DFT results

Ag3Ga8 (space group Pm-3m) / r²SCAN / silver electric field gradient (Vzz): 4.21 ×10²¹ V/m² / asymmetry parameter of the electric field gradient at Ag: 0.00 / gallium electric field gradient (Vzz): 2.67 ×10²¹ V/m² / asymmetry parameter of the electric field gradient at Ga: 0.00 / modulus of the gallium nuclear quadrupole coupling e²Qq/h: 11.0 MHz / Ga NQR frequency ν_NQR (highest line): 5.51 MHz